Q: What does r²SCAN+rVV10 give for dichlorobis(cyclopentadienyl)hafnium adsorbed on a full inhibitor layer of bis(dimethylamino)dimethylsilane (bound by SiMe2(NMe2)2 → SiC4H12N* + C2H6N*; 1.3 per nm²), less one molecule per cell, on bare W(110) (1.48 nm² cell)?
A: The d_min(C_molecule–W_surface) is 2.14 angstrom, the Δz of the precursor's Hf from the undisturbed layer's top heavy atom, positive above it is 0.8 angstrom and the net Bader charge on the adsorbed molecule is -1.28 e.

Q: What does PBEsol ΔSCF on HSE06 geometries give for a Hf atom (bonded to 7 O at 2.03 to 2.20 Å; 5.4 Å into the amorphous HfO2 from the interface) in a stack of (001)Ge/HfO2 structure (remark: atoms' shifts narrowly missed their lab check; one small model of the interface; the frozen core made Hf's shifts 21% too large in test molecules)?
A: The Hf 4f chemical shift from the average binding energy in the bulk-like region of the amorphous HfO2 is -0.31 eV, the Hf 4f binding energy shift without final-state screening, measured from the average line inside the amorphous HfO2 is -0.34 eV and the Hf 4f binding-energy shift due to final-state effects (reference: average line inside the amorphous HfO2 film) is 0.03 eV.

Q: What does RPBE-D3//r²SCAN+rVV10 give for NiCp2 adsorbed on Si(100)-(2×1), with one Cl on each dimer atom (coverage 0.85 per nm², intact) (remark: not checked against measurements; the gap nearly closes, so it's sensitive to the cell and method)?
A: The ΔE_ads (negative means binding) is -0.53 eV.

Task: estimate the transition-state theory with Eckart tunneling on PW6B95-D3(BJ)//ωB97X-D3(BJ) result for the gas-phase oxidative insertion of Ru(tmm)(CO)2 into N2H4 to form Ru(NH2)2(tmm)(CO)2 (tmm: trimethylenemethane) (remark: the same calculation in ωB97M-V missed its lab check on rates; spin-contaminated; needs a change of spin, so may be far slower; may be far slower at low pressure; the pair may be trapped as a complex).
Answer: log10(k∞/cm³ molecule⁻¹ s⁻¹) at 100 °C on the singlet surface -39.0, log10(k∞/cm³ molecule⁻¹ s⁻¹) at 200 °C on the singlet surface -33.8, log10(k∞/cm³ molecule⁻¹ s⁻¹) at 300 °C on the singlet surface -30.4 and log10(k∞/cm³ molecule⁻¹ s⁻¹) at 400 °C on the singlet surface -27.9